First-principles data

wurtzite Al0.75Sc0.25N doped with 25% Ga on the cation sites, zero stress, single Al24Sc12Ga12N48 SQS, homogeneous polarization switching via the nonpolar h-BN-like phase
functional: GGA-PBEsol
remark: not checked against measurements
barrier height for polarization switching: 152.8 meV per formula unit
energy difference between the reversed and initial states at fixed dopant positions: 2.9 meV per formula unit